Simulation summary

Task: estimate the WC result for Ba3As2O8 in R-3m.
Answer: effective mass of electrons 0.40 m_e

Q: What does r2SCAN give for CsPbInBr5Cl in P1 (under 1.5 GPa pressure)?
A: The effective mass of electrons is 0.71 m_e.

Task: estimate the OFR2 result for CuH3NBr in P21.
Answer: effective mass of electrons 0.36 m_e

Task: estimate the PBEsol result for SrNiSO6 in P312 (+0.5% biaxial strain in the (0001) plane).
Answer: effective mass of electrons 2.61 m_e

Q: What does PBEsol give for MgPb2Zn3Te6 in Pmm2?
A: The effective mass of electrons is 0.28 m_e.

Task: estimate the LAK result for CaTl2Se2O8 in R-3m (remark: doubtful).
Answer: effective mass of electrons 1.18 m_e

Q: What does r2SCAN+D4 give for C5H7N11O6 in P-1 (under 2 GPa pressure) (remark: doubtful)?
A: The effective mass of electrons is 5.25 m_e.

Task: estimate the LDA result for CaBr2 in R-3m.
Answer: effective mass of electrons 0.91 m_e

Q: What does LDA give for Ge2H2Cl4 in P21/c?
A: The effective mass of electrons is 1.61 m_e.

Q: What does LDA give for CsRbCaFeH6 in P3m1 (remark: doubtful: the gap is so narrow that the bands may be inverted)?
A: The effective mass of electrons is 0.63 m_e.

Q: What does BEEF-vdW give for BaNa2GeSSe3 in P1?
A: The effective mass of electrons is 0.50 m_e.

Task: estimate the r2SCAN result for BaSrHfS4 in Cmmm (+0.5% biaxial strain in the (001) plane) (remark: doubtful).
Answer: effective mass of electrons 0.27 m_e

Q: What does r2SCAN give for La2Zr2O7 in C2/m (biaxially strained by +1.5% in the (001) plane)?
A: The effective mass of electrons is 0.54 m_e.

Q: What does r2SCAN give for Li2RaGeSe4 in I-42m?
A: The effective mass of electrons is 0.42 m_e.

Task: estimate the PBEsol+D3(BJ) result for ordered AlP0.5As0.5 in Pmn21 (uniaxially strained by +2.4% along [010]).
Answer: effective mass of electrons 0.32 m_e

Q: What does r2SCAN-L give for AgAlTe2 in I-42d (biaxially strained by -1.5% in the (100) plane)?
A: The effective mass of electrons is 0.15 m_e.

Task: estimate the rVV10 result for C6H12N3OP in R3m (at 4 GPa).
Answer: effective mass of electrons 0.95 m_e

Q: What does HSE06+D3 give for SiCl3 in R-3 (applied [1-100]–[11-20] shear of +0.75%) (remark: doubtful)?
A: The effective mass of electrons is 1.61 m_e.

Task: estimate the rVV10 result for C8H10N14O4 in P-1 (biaxially strained by -2% in the (001) plane) (remark: doubtful).
Answer: effective mass of electrons 2.72 m_e

Q: What does TASK give for C14H12N2O4 in P-1 (at 6 GPa) (remark: doubtful)?
A: The effective mass of electrons is 4.11 m_e.

Task: estimate the PBEsol result for ordered ScGa2Al0.5In0.5O6 in C2 (uniaxially strained by -2% along [100]).
Answer: effective mass of electrons 0.34 m_e

Q: What does rMS-RPBEl give for CdIn2SiO6 in R3?
A: The effective mass of electrons is 0.21 m_e.

Q: What does optB88-vdW give for TaS2H in R3m?
A: The effective mass of electrons is 0.43 m_e.

Q: What does r2SCAN give for CdGa4P4Se in Cm?
A: The effective mass of electrons is 0.14 m_e.